orthorhombic AlV3N [#63]
functional: DFT (r2SCAN)
average V Bader charge: 0.75 e
average Al Bader charge: -0.47 e
average N Bader charge: -1.77 e

orthorhombic Ga9Ir2La3 [#71]
functional: DFT (r2SCAN)
orbital-resolved DOS at EF for La 5d (eV⁻¹ per La atom): 0.67
orbital-resolved DOS at EF for La 4f (eV⁻¹ per La atom): 0.070
orbital-resolved DOS at EF for Ir 5d (eV⁻¹ per Ir atom): 0.59
orbital-resolved DOS at EF for Ga 4s (eV⁻¹ per Ga atom): 0.029
orbital-resolved DOS at EF for Ga 4p (eV⁻¹ per Ga atom): 0.22

tetragonal PtFeTi2Sb2 [#122]
functional: r2SCAN shifted to the HSE06 gap
refractive index at 589 nm (E ⊥ c): 6.25
refractive index n in the crystallographic c direction at λ = 589 nm: 5.87

monoclinic Np2HgRb2Se6 [#12]
functional: r2SCAN+rVV10
Hg–Se nearest-neighbor distance: 2.58 Å
Np–Se nearest-neighbor distance: 2.77 Å
Rb–Se nearest-neighbor distance: 3.38 Å